[EDIP (force field)] 2H-CSi [P63mc], initially wurtzite: relative total energy (R3m phase taken as zero) = 0.00 meV/atom
[Tersoff (force field)] GeSi11 [Cm], under biaxial strain of -1.6% in the (001) plane: strain energy = 5.852 meV/atom, mean in-plane stress (negative in compression) = -2.931 GPa